Computed values

1. amorphous In-Ga oxide (In:Ga = 1:1), Ga atom (bonded to 5 O at 1.85 to 2.14 Å), defect-free, quenched sample 4: LAK on r²SCAN geometries (remark: such values missed their lab check; a learned potential made the glass) NQCC C_Q for Ga-71 -15.0 MHz
2. Pd at the Σ5 (210)/[001] symmetric tilt GB in body-centred cubic Mo, most stable site, one solute atom per 0.89 nm²: r2SCAN smallest Pd-Mo spacing around the Pd solute 2.86 angstrom, net Bader charge of the Pd solute -0.77 e, Pd solute Voronoi volume 18.4 Å^3
3. gas-phase dissociative electron attachment e⁻ + tBuNHNH2 → (CH3)3CNNH2⁻ + H, parent molecule: tert-butylhydrazine: r²SCAN-D4//ωB97X-D3(BJ) (remark: not checked against measurements) thermochemical threshold Eth(0 K) 3.23 eV
4. a Ge dangling bond (backed by two Ge and one O) near the interface of GeO2 on Ge(001), 0.8 Å into the Ge from interface 1: HSE06 (remark: one site in one model; this method failed its lab check on Si and SiC) effective correlation energy U (negative for negative-U behavior), charge state 0 0.30 eV
5. amorphous InGaZnO4, O atom (bonded to 3 Ga; 3.19 Å from the defect) at an O vacancy (charge 0; the missing O was bonded to 2 In and 1 Zn; nearest metals Zn at 1.7 Å, In at 1.8 Å, In at 2.2 Å, Zn at 2.7 Å and Zn at 3.1 Å): LAK on r²SCAN geometries (remark: such values missed their lab check; a learned potential made the glass) oxygen-17 quadrupolar coupling C_Q 3.61 MHz
6. gaseous GaH3(OH2), name: aquatrihydridogallium: ωB97M-V without VV10//ωB97X-D3(BJ) total dipole moment 3.68 D
7. Ti₂SnC MAX phase in P6₃/mmc, No. 194: r²SCAN + spin-orbit coupling (remark: not checked against measurements) aa component of the squared intraband plasma frequency, (ħω_p,aa)² 26.6 eV², ħ²ω_p² (Drude, E ∥ c) 10.2 eV²
8. the gas-phase abstraction SiH3CH3 + Br → SiH2CH3 + HBr: ωB97X-D3(BJ) new Br–H bond length in the second product 1.42 angstrom, Mayer bond order of the second product's new bromine–hydrogen bond 0.99, Hirshfeld charge of the bromine atom in the second product -0.10 e
9. (001)-oriented anatase TiO₂/SiO₂ superlattice, 2 and 2 cation planes in turn, stress-free, space group P21/m, the ideal anatase cell's axes a ≤ b, single domain at 0 K and fixed strain: LDA (remark: the same calculation in r2SCAN+rVV10 missed its lab check) lowest principal value of the static dielectric constant κ 10.2, intermediate principal static dielectric constant 14.8, static dielectric constant εs (largest principal component) 15.9
10. gaseous CF3OCHF: ωB97M-V//ωB97X-D3(BJ) (remark: not checked against measurements) adiabatic ionization energy (AIE) 7.79 eV
11. β-Ga2O3 in C2/m, K on Ga's site, on the 4i site with 6 O neighbours at a mean 2.00 Å, with the pure elements as reservoirs: HSE06 (remark: not checked against measurements) formation energy in the 0 charge state with the Fermi level at the valence band maximum 8.41 eV
12. amorphous In-Ga-Zn oxide (In:Ga:Zn = 1:1:2), Ga atom (bonded to 4 O; 3.52 Å from the defect) at interstitial H (charge +1; as a hydroxyl; nearest metals Zn at 2.3 Å, In at 2.6 Å, In at 2.8 Å, Ga at 2.8 Å and Zn at 3.3 Å): r2SCAN (remark: not checked against measurements; a learned potential made the glass; without the cell's charged background, about 0.2 eV higher per unit of positive charge; with the core hole its sign may differ) initial-state chemical shift of the Ga 1s binding energy from its mean in the defect-free film 0.41 eV, Ga 1s binding energy shift without final-state effects, relative to the same atom in the absence of the defect 0.07 eV
13. Si(100)-(2×1):H,OH with one of each on every dimer and all OH along the same edge of the row, surface Si atom (bonded to 3 Si, and to Ru of the adsorbate; 3.0 Å below the adsorbate-free surface's top heavy atom) beside reacted RuO4 (split into O2Ru (on Si) and 2 × O (on Si)), coverage 0.85 per nm²: r²SCAN ΔSCF on r²SCAN+rVV10 geometries (remark: its lab check passed, but had no case like this; other products may be lower) binding energy Eb of the silicon 2p3/2 level with respect to the vacuum level of the surface without adsorbates (calibrated to one measured line) 102.80 eV, binding energy offset of the silicon 2p3/2 photoemission peak from the substrate's own peak -0.77 eV, Si 2p3/2 CLS in the initial-state approximation, relative to the substrate peak -0.83 eV, final-state component of the Si 2p3/2 CLS (referenced to the substrate line) 0.06 eV
14. CH3CH2CH2CH3 adsorbed on Si-terminated C54-TiSi2(111): rev-vdW-DF2 adsorbate C–C bond length 1.53 angstrom
15. reaction hfac* → CHC(CF3)O* + CF3CO* on Ru(0001), hfac: hexafluoroacetylacetonate: optB88-vdW//rev-vdW-DF2 (remark: the same calculation in rev-vdW-DF2 missed its lab check) Ea from the adsorbed reactant 0.74 eV
16. amorphous gallium zinc oxide with an atomic Ga:Zn ratio of 1:5, O atom (bonded to 2 Ga and 2 Zn; 3.59 Å from the defect) at interstitial H (charge +1; as a hydroxyl; nearest metals Zn at 2.6 Å, Zn at 2.7 Å, Zn at 2.8 Å, Zn at 3.0 Å and Zn at 3.0 Å): r2SCAN (remark: not checked against measurements; a learned potential made the glass; includes a lasting rearrangement of the glass; without the cell's charged background, about 0.2 eV higher per unit of positive charge; with the core hole its sign may differ) initial-state chemical shift of the O 1s binding energy from its mean in the defect-free film 1.09 eV, O 1s binding energy shift without final-state effects, relative to the same atom in the absence of the defect -0.05 eV